{"compound": "BaScAuS3", "space_group": "Cmcm", "system": "(110) surface, 3.8 Å film", "method": "HSE06", "remark": "doubtful: it includes the strain energy of another functional's geometry", "surface energy σ [J m⁻²]": 0.52}
{"compound": "Al5NAs4", "space_group": "Cm", "system": "(010) surface plane, 5.8 Å film", "method": "r2SCAN+D4", "remark": "doubtful: it includes the strain energy of another functional's geometry", "surface energy σ [J m⁻²]": 0.94}
{"compound": "NbVMo2", "space_group": "Fm-3m", "system": "(110) surface plane, 8.8 Å film", "method": "r2SCAN+SOC", "remark": "doubtful: it includes the strain energy of another functional's geometry", "surface energy σ [J m⁻²]": 2.75}
{"compound": "Y3AuZn2", "space_group": "P-3m1", "system": "(11-20) surface plane, 5.0 Å film", "method": "r2SCAN+SOC", "remark": "doubtful: it includes the strain energy of another functional's geometry", "surface energy σ [J m⁻²]": 1.14}
{"compound": "SnPtO4", "space_group": "Cmmm", "system": "(010) surface plane, 6.6 Å film", "method": "r2SCAN+D3(BJ)-ATM", "surface energy σ [J m⁻²]": 1.34}
{"compound": "Ru5Pt2", "space_group": "Immm", "system": "(010) surface plane, 5.7 Å film", "method": "HSE06", "remark": "doubtful: it includes the strain energy of another functional's geometry", "surface energy σ [J m⁻²]": 2.98}
{"compound": "LaRhAl2", "space_group": "Cmcm", "system": "(110) surface plane, 11.8 Å film", "method": "r2SCAN+SOC", "surface energy σ [J m⁻²]": 1.45}
{"compound": "SrMgZn2F8", "space_group": "Cmmm", "system": "(100) surface, 10.1 Å film", "method": "r2SCAN", "surface energy σ [J m⁻²]": 0.69}
{"compound": "VMoRu", "space_group": "P4/nmm", "system": "(101) surface plane, 11.5 Å film", "method": "SOGGA", "remark": "doubtful: it includes the strain energy of another functional's geometry", "surface energy σ [J m⁻²]": 3.43}
{"compound": "CaZnSn", "space_group": "F-43m", "system": "(110) surface, 9.3 Å film", "method": "PET-MAD-S 1.6 (machine-learned potential)", "surface energy σ [J m⁻²]": 0.85}
{"compound": "MgZnSSe", "space_group": "P63mc", "system": "(10-10) surface, 10.4 Å film", "method": "PBEsol", "surface energy σ [J m⁻²]": 0.57}
{"compound": "MgZn4Se4Te", "space_group": "Imm2", "system": "(100) surface, 8.2 Å film", "method": "PET-OMat-S (machine-learned potential)", "surface energy σ [J m⁻²]": 0.29}
{"compound": "CoPtCu", "space_group": "P4mm", "system": "(110) surface, 7.6 Å film", "method": "r2SCAN", "surface energy σ [J m⁻²]": 2.00}
{"compound": "MnAgZn", "space_group": "P4/nmm", "system": "(110) surface plane, 3.9 Å film", "method": "PET-OMat-S (machine-learned potential)", "surface energy σ [J m⁻²]": 1.27}
{"compound": "Sc6AlN7", "space_group": "C2/m", "system": "(001) surface plane, 13.8 Å film", "method": "SevenNet-l3i5+D3(BJ) (machine-learned potential)", "surface energy σ [J m⁻²]": 2.31}
{"compound": "Fe5Co4Ge", "space_group": "C2/m", "system": "(100) surface plane, 11.5 Å film", "method": "PET-OMat-S (machine-learned potential)", "surface energy σ [J m⁻²]": 2.74}